First-principles data

a V_O–2H complex near the a-Al₂O₃/bixbyite In₂O₃(001) interface (0.1 Å from interface 1 on the amorphous Al₂O₃ side) was studied in r2SCAN (remark: one site in one model; one charge is only metastable; the passivant doesn't stay bonded at the defect; its depth differs with its charge; the same calculation in HSE06 missed its lab check), where its ε(+2/+1) − E_VBM of bixbyite In₂O₃ equals 5.19 eV and its ε(+2/0) − E_VBM of bixbyite In₂O₃ equals 2.82 eV.